First-principles data

Calculations on Ba2SrCa7 [Cmmm] with r2SCAN yield a resistivity times mean free path along worst axis of 288 ×10⁻¹⁶ Ω m² and a spin polarisation of current of -14 %.
Calculations on Ca2Fe(BO3)2 [C2/m] with HSE06 yield a sizes of the largest moments within atomic spheres (Fe) of 3.48 μB.
With r2SCAN, we obtain for AlInPd2Ni2Ti2 [P-4m2] a states at the Fermi level of 0.79 per eV per atom.
Calculations on Ag2PtPd2 [R-3m] with r2SCAN yield a resistivity times mean free path along worst axis of 15.1 ×10⁻¹⁶ Ω m² and a spin polarisation of current of 13 %.
Calculations on Al2S3 [C2/m] with r2SCAN yield an electron density of states mass of 0.89 m_e, an effective density of conduction states at 300 K of 2.1e+19 per cm³, a distance to the next conduction band of 1.20 eV, a hole mass of 1.3 m_e, a hole density of states mass of 5.7 m_e and an effective density of valence states at 300 K of 3.5e+20 per cm³.
With r2SCAN+U, we obtain for VZr11O24 [Pmm2] a bulk modulus of 192 GPa.
Calculations on N2H8PO3F [Pna21] with r2SCAN+rVV10 yield a distance to the next valence band of 0.00 eV.
With r2SCAN+rVV10, we obtain for NpPd2Cs2Te4 [C2/m] a field gradient Vzz (Cs) of -6.99 ×10²¹ V/m², a field gradient's asymmetry (Cs) of 0.19, a quadrupole coupling size (Cs) of 0.580 MHz, a highest NQR line (Cs) of 0.124 MHz, a field gradient Vzz (Pd) of -8.28 ×10²¹ V/m² and a field gradient's asymmetry (Pd) of 0.89.